With DFT-r2SCAN, we obtain for an O atom (bonded to 2 Ga and 1 Zn; 3.56 Å from the defect) at an O vacancy holding one H (charge -1; as H on metal; the missing O was bonded to 3 Ga; nearest metals Ga at 1.4 Å, Ga at 1.6 Å, Ga at 2.2 Å, Ga at 3.4 Å and Zn at 3.4 Å) in amorphous Ga-Zn oxide (Ga:Zn = 2:1) (remark: such values missed their lab check; a learned potential made the glass; metals trap two of the electrons, and in HSE06 such forms are almost never as stable as charge +1) a quadrupole coupling C_Q of ¹⁷O of 4.91 MHz and a field-gradient asymmetry η of 0.83.
With HSE06 on r2SCAN geometries, we obtain for an In atom (with a share of the trapped electrons; neighbours O at 2.13, 2.15, 2.16 and 2.44 Å; nearest metal Ga at 2.69 Å; 3.5 Å from the defect) at interstitial H (charge -1; as a hydroxyl; nearest metals Zn at 2.5 Å, In at 2.6 Å, In at 2.6 Å, Zn at 2.9 Å and Ga at 3.0 Å) in amorphous In-Ga-Zn-O (In:Ga:Zn = 2:2:1) (remark: such values missed their lab check, which had only other elements; a learned potential made the glass; metals trap two of the electrons, and in HSE06 such forms are almost never as stable as charge +1; includes a lasting rearrangement of the glass; the sign means little, as η is near 1) a quadrupole coupling C_Q of ¹¹⁵In of 222 MHz and a field-gradient asymmetry η of 0.94.
With optB88-vdW//r2SCAN+rVV10, we obtain for MoO2Cl2 adsorbed on a full inhibitor layer of methanesulfonic acid (bound by MeSO3H → CH3SO3* + ½ H2; 5.9 per nm²), less one molecule per cell, on bare Mo(110) (1.54 nm² cell) (remark: not checked against measurements; the reference layer relaxed to a lower form) a molecular adsorption energy (negative if bound) of -1.32 eV.
With transition-state theory on r2SCAN+rVV10, we obtain for the reaction Si-Si + HCl → Si-Cl + H-Si of one molecule with one Si-Si bond in hydrogenated amorphous silicon-carbon alloy (a-SiC:H) with 42 at.% H (model composition Si40C44H60) (at one 2.39 Å bond picked as typical, with the attacked Si bonded to 2 C and 2 Si, and the leaving Si to 1 H, 2 C and 1 Si at angles of 98°, 116° and 116° to the bond) (remark: not checked against measurements; the glass is a bond-switching model; no tunnelling or back reaction) a log10 of the prefactor in s⁻¹ (including the zero-point term, 25 °C) of 13.8, a log10 of the rate constant in s⁻¹ (once the molecule is beside the bond, 400 °C) of 5.2, a log10 of the rate per bond in s⁻¹ (in equilibrium with the gas at 1 bar, 400 °C) of -3.6, a log10 of the prefactor in s⁻¹ (including the zero-point term, 400 °C) of 13.1, a log10 of the rate constant in s⁻¹ (once the molecule is beside the bond, 900 °C) of 8.4 and a log10 of the rate per bond in s⁻¹ (in equilibrium with the gas at 1 bar, 900 °C) of 0.4.
Calculations on a Ga atom (bonded to 4 O; 3.56 Å from the defect) at interstitial H (charge +1; as a hydroxyl; nearest metals In at 2.6 Å, In at 2.6 Å, In at 3.0 Å, Ga at 3.0 Å and Zn at 3.3 Å) in InGaZnO4 (amorphous, low density, 4.75 g/cm³) with LAK on r2SCAN geometries (remark: such values missed their lab check; a learned potential made the glass; the sign means little, as η is near 1) yield a quadrupole coupling C_Q of ⁷¹Ga of 15.2 MHz.
With r2SCAN-D4//ωB97X-D3(BJ), we obtain for the reaction GaH2(NH3)(g) + e⁻ → GaH(NH3)⁺(g) + H(g) + 2e⁻ (remark: not checked against measurements) a thermochemical threshold energy at 0 K of 9.00 eV.
Calculations on platinum at an interstitial site (Pt_i) in alpha-quartz SiO2 (net spin 0 μB at charge 0 and 1 μB at charge -1) with DFT-r2SCAN (remark: one charge is never the lowest (negative U); one vibration describes it poorly; such values missed their lab check) yield a Huang Rhys factor (charge 0, from the geometry of charge -1) of 120, an effective phonon energy (charge 0, along the 0/-1 configuration coordinate) of 14 meV, an effective phonon energy (charge -1, along the 0/-1 configuration coordinate) of 12 meV and an emission width at 0 K (hole capture at charge -1) of 0.53 eV.
Calculations on a nitrogen atom occupying a carbon lattice site (N_C) in 3C-SiC in F-43m (with the pure elements as reservoirs) with DFT-HSE06 (remark: not checked against measurements) yield a formation energy with Fermi level in mid gap of -1.59 eV, a most stable charge with Fermi level in mid gap of 1 e and a formation energy with Fermi level at valence band top (charge +1) of -2.71 eV.
Calculations on the reaction NCCN* → 2 CN* on Ir(211) with rev-vdW-DF2 (remark: not checked against measurements) yield a reaction energy (each species adsorbed separately) of -1.45 eV.
With RPBE, we obtain for the Mo2N (fcc metal with ordered N in half of its octahedral holes)(001) / fcc Cu(111) junction (listed from the bottom up, matched at 3:10 surface cells, strained by up to 1.5%, each crystal's close-packed rows turned from the last one's by 14°) (remark: the same calculation in r2SCAN missed its lab check; an idealized interface) a work of adhesion (between the lower Mo2N and the upper Cu) of 1.76 J/m².
Calculations on a C atom (bonded to 3 H and N; one of 8 alike) of intact adsorbed Hf(NMe2)4 on hydroxylated m-HfO2(-111) slab with 2.3 singly coordinated and 2.3 bridge-bonded OH groups per nm² of surface (coverage 0.76 per nm²) with r2SCAN+rVV10 (remark: at best metastable, as a reacted form is lower) yield a shortest bond length C-H of 1.08 Å, a longest bond length C-H of 1.10 Å, a bond length C-N of 1.47 Å and a height above the adsorbate-free surface's top heavy atom of 2.4 Å.
With r2SCAN ΔSCF on r2SCAN+rVV10 geometries, we obtain for a Cl atom (bonded to Al of the surface; one of 4 alike) of intact adsorbed SnCl4 on bare, unpassivated (110) NiAl (coverage 1.08 per nm²) (remark: not checked against measurements; partly dissociated, with a bond stretched by over 18%; at best metastable, as a reacted form is lower) a core-level Cl 2p3/2 binding-energy shift (relative to Cl bonded to Sn in gaseous SnCl4, after adding the adsorbate-free surface's work function) of -3.39 eV, an initial-state part of the Cl 2p3/2 shift (relative to Cl bonded to Sn in gaseous SnCl4, after adding the adsorbate-free surface's work function) of -0.82 eV and a final-state (screening) part of the Cl 2p3/2 shift (relative to Cl bonded to Sn in gaseous SnCl4, after adding the adsorbate-free surface's work function) of -2.57 eV.